Computed values

We ran r²SCAN on V_Zn[0] (site 1 of 2) in BeZnTe2 (Cm, no. 8) (32-atom host supercell, chemical potentials taken from the elemental phases) and found that its formation energy is 2.59 eV.
We ran r²SCAN+rVV10 on a neutral Co vacancy in HCoO2 (R-3m) (64-atom cell) and found that its total spin moment per cell is 3 Bohr magnetons.
When Pd2CoCuIn8 (I4/mmm, no. 139) is calculated with r²SCAN, the N(E) within ~0.4 eV of EF is 0.434 states/eV per atom.
When Y2O2BrI (P4mm) is calculated with MACE-MPA-0+D3(BJ) (machine-learned potential) (remark: doubtful: it relaxed to a cell whose proportions differ from the given one's by over 8%; without LO-TO splitting), the highest optical phonon frequency at Γ is 506 cm-1.
We ran HSE on Tl_Hg in Rb6HgS4 (P6_3mc, no. 186) (1/4 substitution) and found that its calculated maximum gap around the Fermi energy is 1.487 eV, its calculated highest occupied to lowest unoccupied eigenvalue gap is 0.496 eV, its total spin moment per cell is 1 Bohr magnetons and its maximum atom-resolved spin moment is 0.185 Bohr magnetons.
We ran TASK on a two-dimensional crystal of In2Te3 and found that its electron affinity (EA) is 4.10 eV.
We ran PET-MAD-S 1.6 (machine-learned potential) on the (11-20) surface plane of Au2Cu2Sn3Bi (P3m1, no. 156) (slab thickness = 4.3 Å) and found that its surface energy is 0.66 J m-2.
We ran r²SCAN on GaAl7N8 (Fmm2) and found that its unit cell dimension a is 6.590 Å, its lattice parameter b is 8.407 Å and its c lattice constant is 11.42 Å.
We ran GGA-PBEsol on In substituting for Bi in Y2BiO2 (I4/mmm) (1 in 5) and found that its substitutional energy is 1.19 eV.
When In_Sn (site 6 of 7) in Sn7Ge2Si5 (Imm2, no. 44) (1/14 substitution) is calculated with r²SCAN, the unit cell dimension a is 4.170 Å, the lattice parameter b is 4.264 Å, the c lattice constant is 43.15 Å, the average nearest-neighbor distance at the 4-coordinate dopant site is 2.693 Å and the ΔV_atom/V_atom is -0.171 %.
We ran HSE on MoN2 (P-6m2, no. 187) and found that its calculated minimum direct band gap is 1.780 eV.
We ran MACE-MPA-0 (machine-learned potential) on C_N (site 2 of 2) in In3NP2 (Cm, no. 8) (1/6 substitution) and found that its substitutional energy is 1.56 eV.
When B2 CoAl is calculated with GGA-PBEsol, the N(E) within ~0.4 eV of EF is 0.496 states/eV per atom.
We ran GGA-PBEsol on Ni_Pd (10-fold site) in CaPd12 (P6/mmm, no. 191) (1/36 substitution) (remark: doubtful) and found that its total spin moment per cell is 1.422 Bohr magnetons.
We ran r²SCAN+D3(BJ) on a two-dimensional crystal of Nb2TiSe6 (C2/m, no. 12) (2 layers thick) and found that its mean distance to the closest neighbouring atom is 2.571 Å, its vertical distance between the top and bottom atoms is 9.492 Å and its average layer spacing d_avg is 6.179 Å.
We ran optB88-vdW on a two-dimensional crystal of Nb3Se2 (I4/mmm, no. 139) (3 layers thick) and found that its calculated electronic band gap is 0.00 eV.
When the (100) surface of Li3NbO4 (I4/mmm) (4.1 Å film) is calculated with HISS+SOC, the electron affinity (EA) is 1.63 eV.
When Ni_Co (next to 6 Co, 2 Ge and 3 Si) in Co7Ge3Si (P3m1, no. 156) (1/21 substitution) is calculated with r²SCAN, the unit cell dimension a is 3.913 Å, the c lattice constant is 9.941 Å, the average nearest-neighbor distance at the 11-coordinate dopant site is 2.481 Å and the ΔV_atom/V_atom is -0.211 %.
We ran HSE12 on the (10-10) surface of Pd3In (P63/mmc) (9.8 Å film) and found that its electron work function is 4.69 eV.
We ran MACE-MPA-0 (machine-learned potential) on Ta6S11Br (P31m) (middle pair) (remark: doubtful: it includes the strain energy of another functional's geometry) and found that its E_int of the pair (< 0 for attraction) is -0.062 eV.
When Al_Pd[0] (site 1 of 5) in Sc3Pd12Al (P4/mmm, no. 123) (32-atom host supercell, chemical potentials taken from the elemental phases) is calculated with SOGGA (remark: doubtful: it includes the strain energy of another functional's geometry), the formation energy is -0.97 eV.
When the (110) surface plane of LiBa2RuO6 (Fm-3m, no. 225) (slab thickness = 8.5 Å) is calculated with r²SCAN+D3(BJ)-ATM (remark: doubtful: it includes the strain energy of another functional's geometry), the surface energy is 0.84 J m-2.
We ran HSE on V_Ni[0] in CaNiCuSi2 (I-4m2, no. 119) (25-atom host supercell, chemical potentials taken from the elemental phases) (remark: doubtful: it includes the strain energy of another functional's geometry) and found that its formation energy is 1.78 eV.
We ran r²SCAN on a (100) film of MgMnGe (about 8 Å thick, with Ga for the outermost Mg) and found that its N(E) within ~0.2 eV of EF is 0.555 states/eV per atom, its spin polarization P close to the Fermi level is -9.76 % and its maximum atom-resolved spin moment is 3.557 Bohr magnetons.